Simulation summary

| compound | space group | theory | result |
|---|---|---|---|
| Na$_4$Ag$_3$Cl$_8$ | C2/m | r²SCAN | magnetic moment 0.02 μB per atom |
| YCo$_3$Al$_2$ | P6/mmm | r²SCAN | Y 4d PDOS per atom integrated over occupied states 2.2; normalized first moment of the occupied Y 4d projected density of states about E$_F$ -2.58 eV; Co 3d PDOS per atom integrated over occupied states 7.9; normalized first moment of the occupied Co 3d projected density of states about E$_F$ -2.30 eV; Al 3p PDOS per atom integrated over occupied states 2.4; normalized first moment of the occupied Al 3p projected density of states about E$_F$ -3.40 eV |
| Au$_2$CuGe | P4/mmm | r²SCAN | ⟨q$_{Bader}$⟩(Au) -0.41 e; ⟨q$_{Bader}$⟩(Cu) 0.38 e; ⟨q$_{Bader}$⟩(Ge) 0.43 e |
| CdIrAsO$_6$ | P$\bar{3}$1c | r²SCAN | Néel temperature T$_N$ 195 K; MFA critical temperature T$_c$ 323 K; Weiss temperature θ$_W$ 293 K; energy span of the magnon dispersion 140 meV; max. magnon speed 8.9 km s⁻¹; magnon velocity (minimum) 2.9 km s⁻¹ |